With DFT (PBEsol), we obtain for ordered Zn$_{0.2}$Cd$_{0.8}$Se$_{0.4}$Te$_{0.6}$ (Cm, no. 8) (lattice parameters set to ZnHg$_{4}$Se$_{2}$Te$_{3}$ values) (remark: doubtful: the gap is so narrow that the bands may be inverted) a reciprocal of the direction-averaged inverse hole effective mass of 0.422 m_e.

Calculations on magnesium titanium oxide (Mg$_{6}$TiO$_{8}$) (Fm-3m, no. 225) (-1% [001] uniaxial strain) with MS1 yield a theoretical smallest direct gap of 4.396 eV.

Calculations on ordered Mg$_{0.25}$Cd$_{0.75}$Se$_{0.25}$Te$_{0.75}$ (R3m, no. 160) with DFT (r2SCAN) yield a bulk modulus B$_{0}$ of 42 GPa.

With DFT (PBEsol), we obtain for Sr2Ta2O7 (Cmc21) (+1.5% uniaxial strain along [010], other dimensions held) an average electron effective mass of 0.67 m_e.